Calculated properties

DFT-r2SCAN run on alpha-zirconium monosilicide [Pnma] finished: enthalpy of formation = -0.98 eV/atom [experimental value: formation enthalpy -35.3 kcal/mol (B27, 298 K)]